Task: estimate the r2SCAN result for Ca6HfS8 (Fm-3m, #225).
Answer: ρ_calc 3.11 g/cm3, ΔE vs. competing phases -8 meV per atom and cohesion energy 5.17 eV/atom

Task: estimate the PBEsol result for Ir3ScTi2 (C2/m, #12).
Answer: formation energy per atom -0.86 eV/atom

Q: What does r2SCAN+rVV10 give for CuGe6Te7(001) surface (P-1, #2)?
A: The surface energy σ is 0.16 J m⁻².

Task: estimate the r2SCAN result for C4NTi5 (I4/m, #87).
Answer: modulus of rigidity (G) 210 GPa and modulus of elasticity in tension 501 GPa